Li2Ni3F8 [C2/m] was studied in DFT (r2SCAN), where its theoretical density equals 3.94 g cm⁻³, its decomposition energy ΔE$_d$ (compound minus competing phases) equals 41 meV per atom and its cohesive energy E$_c$ equals 4.35 eV/atom. Sc2SnTe4 [C2/m] was studied in hybrid DFT (HSE06), where its calculated minimum direct band gap equals 1.02 eV, its theoretical density equals 5.28 g cm⁻³ and its decomposition energy ΔE$_d$ (compound minus competing phases) equals 30 meV per atom.